{"formula": "HCl-modified H:Si(100)-(2×1) (2.5 added HCl/nm², originally one H per dimer atom)", "case": "recoil ejection of SiHCl from the surface, one run with SiHCl recoiling as a unit at an initial 7.115 eV along the outward normal, bound to the surface by 2 Si–Si bonds, its Si starting 3.12 Å below the uppermost atom, 1.18 nm² supercell at 0 K", "xc": "r2SCAN molecular dynamics", "normal kinetic energy of SiHCl at 191.17 fs [eV]": 0.36}